Computed values

* cubic SrTiO3 (Pm-3m) with Cl on 4.17% of the O sites (2.1×10²¹ cm⁻³), periodic array of neutral dopants, at the undoped r2SCAN lattice, no spin-orbit coupling: TASK on r²SCAN geometries (remark: not checked against measurements) theoretical host bandgap before doping 2.708 eV
* Mg-doped 4H-SiC (P6₃mc, 1.3×10²¹ cm⁻³, 2.78% of Si sites substituted), charge-neutral periodic doping, quasicubic site bonded to 4 carbon atoms, cell fixed to the undoped r2SCAN lattice, dopant site symmetry 3m, no spin-orbit interaction: HSE06 on r²SCAN geometries (remark: not checked against measurements) theoretical host bandgap before doping 3.137 eV
* Si₃Ge (P-4m2) with a substitutional Te concentration of 3.8×10²⁰/cm³ (3.12% of Ge lattice sites), ordered alloy, neutral dopants in a periodic supercell, undoped r2SCAN lattice parameters, without SOC: DFT-r2SCAN (remark: not checked against measurements) theoretical host bandgap before doping 0.553 eV
* Ge (Fd-3m) with Pb on 0.781% of the Ge sites (3.4×10²⁰ cm⁻³), periodic array of neutral dopants, at the undoped r2SCAN lattice, no spin-orbit coupling, conduction band edge taken at L: TASK on r²SCAN geometries (remark: not checked against measurements; the band edge that is followed isn't the host's outermost in this method) theoretical host bandgap before doping 0.785 eV
* 3C-SiC (F-43m) containing 3.0×10²¹ cm⁻³ of substitutional Mg_Si (6.25% of the Si sublattice), neutral dopants in a periodic supercell, undoped r2SCAN lattice parameters, without SOC: DFT-r2SCAN (remark: not checked against measurements) theoretical host bandgap before doping 1.720 eV
* InAlP2 (P-4m2) with Be on 6.25% of the In sites (6.8×10²⁰ cm⁻³), ordered alloy, periodic array of neutral dopants, at the undoped r2SCAN lattice, no spin-orbit coupling: TASK on r²SCAN geometries (remark: not checked against measurements; the band edge that is followed isn't the host's outermost in this method) theoretical host bandgap before doping 2.574 eV
* 3C-SiC (F-43m) containing 1.5×10²¹ cm⁻³ of substitutional Pb_C (3.12% of the C sublattice), neutral dopants in a periodic supercell, undoped r2SCAN lattice parameters, without SOC: LAK on r²SCAN geometries (remark: not checked against measurements) theoretical host bandgap before doping 2.134 eV, theoretical bandgap from the top of the filled bands to the bottom of the empty bands in the doped cell, on the sampled k-mesh 0.293 eV
* MgZnO2 (Pmc21) with Hf on 6.25% of the Mg sites (1.3×10²¹ cm⁻³), ordered alloy, periodic array of neutral dopants, at the undoped r2SCAN lattice, no spin-orbit coupling: LAK on r²SCAN geometries (remark: not checked against measurements) theoretical host bandgap before doping 2.852 eV
* InAs (F-43m) with Y on 1.56% of the In sites (2.8×10²⁰ cm⁻³), periodic array of neutral dopants, at the undoped r2SCAN+rVV10 lattice, no spin-orbit coupling: TASK on r²SCAN geometries (remark: not checked against measurements) theoretical host bandgap before doping 0.655 eV, theoretical bandgap from the top of the filled bands to the bottom of the empty bands in the doped cell, on the sampled k-mesh 0.732 eV
* SiGe (F-43m) with Mn on 6.25% of the Ge sites (1.5×10²¹ cm⁻³), ordered alloy, periodic array of neutral dopants, at the undoped r2SCAN lattice, no spin-orbit coupling: HSE06 on r²SCAN geometries (remark: not checked against measurements) theoretical host bandgap before doping 1.091 eV
* V-substituted Si₃Ge (P-4m2, 2.08% of Si atoms replaced, dopant density 7.5×10²⁰ cm⁻³), ordered (non-random) alloy, ordered array of neutral dopants, site adjacent to 2 Si and 2 Ge atoms, undoped-host r2SCAN cell, site point group C2v, SOC off: HSE06 on r²SCAN geometries (remark: not checked against measurements) theoretical host bandgap before doping 0.908 eV
* InAlP2 (P-4m2) with Si on 6.25% of the P sites (1.4×10²¹ cm⁻³), ordered alloy, periodic array of neutral dopants, at the undoped r2SCAN lattice, no spin-orbit coupling: DFT-r2SCAN (remark: not checked against measurements) theoretical host bandgap before doping 1.919 eV
* N-doped 2H-MoTe₂ (P63/mmc, 6.25% of Te sites substituted, 1.6×10²¹ cm⁻³), layered bulk, periodic dopants (q = 0), undoped r2SCAN+rVV10 cell, w/o SOC: LAK on r²SCAN+rVV10 geometries (remark: not checked against measurements) theoretical host bandgap before doping 0.941 eV
* SrTiO₃ in the cubic Pm-3m structure with 6.25% of the Ti atoms replaced by Sb (1.0×10²¹ cm⁻³), neutral dopants in a periodic supercell, undoped r2SCAN lattice parameters, without SOC: HSE06 on r²SCAN geometries (remark: not checked against measurements) theoretical host bandgap before doping 3.306 eV
* ZnTe (F-43m) with P on 3.12% of the Te sites (5.6×10²⁰ cm⁻³), periodic array of neutral dopants, at the undoped r2SCAN+rVV10 lattice, no spin-orbit coupling: DFT-r2SCAN (remark: not checked against measurements) theoretical host bandgap before doping 1.862 eV
* α-Ga2O3 (R-3c) with W on 3.12% of the Ga sites (1.3×10²¹ cm⁻³), periodic array of neutral dopants, at the undoped r2SCAN lattice, site symmetry 3, no spin-orbit coupling: HSE06 on r²SCAN geometries (remark: not checked against measurements) theoretical host bandgap before doping 4.616 eV